C₈H₄Br₆ (C2/c, no. 15)
functional: r²SCAN+rVV10
mean Bader charge (C): -0.02 e
mean Bader charge (H): 0.09 e
mean Bader charge (Br): -0.04 e

CrF₆MgRb (Imma, no. 74)
functional: HSE06
calculated band gap: 5.1 eV

ordered Mg₂Sn₀.₇₅Si₀.₂₅ (Pm-3m, no. 221)
functional: r²SCAN shifted to the HSE06 gap+SOC
direct absorption at 589 nm: 6.6 per μm
efficiency of an ideal solar cell 0.5 μm thick by direct absorption: 0.6 %

Pd5Cu5B2 (F-43m)
functional: r2SCAN
shear modulus: 60.4 GPa
Young's modulus: 164 GPa
Poisson ratio: 0.36
density: 9.95 g/cm³
hydrostatic bulk modulus: 189 GPa
universal anisotropy index: 0.04

Sc4Co3Ni (P4/mmm)
functional: r2SCAN
formation energy: -0.4 eV per atom

Ca3Rh2Zn9 (Immm)
functional: r2SCAN
states at the Fermi level per eV per atom of its element (Ca 3d): 0.49
states at the Fermi level per eV per atom of its element (Rh 4d): 0.55
states at the Fermi level per eV per atom of its element (Zn 3d): 0.008

Co3Rh (P63/mmc)
functional: r2SCAN
electrons per atom (filled shells, Co 3d): 7.7
band centre from the Fermi level (filled shells, Co 3d): -2.66 eV
electrons per atom (filled shells, Rh 4d): 8.4
band centre from the Fermi level (filled shells, Rh 4d): -3.05 eV

YMg3Co (P21/m)
functional: r2SCAN
mean Bader basin volume (Y): 18.7 Å³
mean Bader basin volume (Mg): 15.2 Å³
mean Bader basin volume (Co): 42.9 Å³

IO₆Sr₃ (R-3, no. 148)
functional: r2SCAN
field gradient Vzz (Sr): -4.78 ×10²¹ V/m²
field gradient's asymmetry (Sr): 0.95
quadrupole coupling size (Sr): 35.3 MHz
highest NQR line (Sr): 5.43 MHz

TiRh5Ga2 (I4/mmm)
functional: r2SCAN
electrons per atom (filled shells, Ti 3d): 2.7
band centre from the Fermi level (filled shells, Ti 3d): -2.44 eV
electrons per atom (filled shells, Rh 4d): 8.3
band centre from the Fermi level (filled shells, Rh 4d): -2.89 eV
electrons per atom (filled shells, Ga 4s): 1.0
band centre from the Fermi level (filled shells, Ga 4s): -7.80 eV

CaIn₃Ni₂ (Cmcm, no. 63)
functional: r2SCAN
states at the Fermi level per eV per atom of its element (Ca 3d): 0.29
states at the Fermi level per eV per atom of its element (Ni 3d): 0.59
states at the Fermi level per eV per atom of its element (In 5s): 0.043
states at the Fermi level per eV per atom of its element (In 5p): 0.32

CaCu2Sb2 (I4/mmm)
functional: r2SCAN
nearest neighbours (Cu–Sb): 2.60 Å
nearest neighbours (Ca–Sb): 3.41 Å